Ba2Sr2Cu (P4/mmm) by PET-OMAD-S (machine-learned potential) → incompressibility 14 GPa
Al3Bi4H4InRb4 (P3m1) by r2SCAN meta-GGA → CBM effective mass 0.06 mₑ
Al9BaNi2 (P6/mmm), Sn_{Al} (2-fold site), 1 in 18 by DFT (PBEsol) → DOS within ~0.4 eV of E_F 0.386 states/eV per atom
AgK2Sb (Cmcm) by DFT (PBEsol) → G_VRH 9.96 GPa, isotropic Young's modulus in the Voigt–Reuss–Hill (VRH) scheme 25.57 GPa, Voigt-Reuss-Hill Poisson ratio ν_VRH 0.283, aggregate compressional wave velocity V_P 2.924 km s⁻¹, v_t (polycrystal) 1.608 km s⁻¹, Θ_D (elastic) 166.1 K
CCdFKO3 (P-6c2), neutral V_{Cd}, 42-atom cell, from the pure elements by SevenNet-l3i5 (machine-learned potential) → formation energy 4.28 eV
HfMgPtZn(1 1 0) (F-43m), 4.5 Å film by r2SCAN+D3(BJ)+SOC → calculated E_gap 0.00 eV
Ni2Si2Zr (I4/mmm), Au_{Ni}, 1 in 10 by r2SCAN meta-GGA → energy of substitution 1.48 eV
AlCo5MoPt (Amm2), neutral Co_{Mo}, 32-atom cell, from the pure elements by r2SCAN meta-GGA (remark: doubtful: it includes the strain energy of another functional's geometry) → formation energy -0.71 eV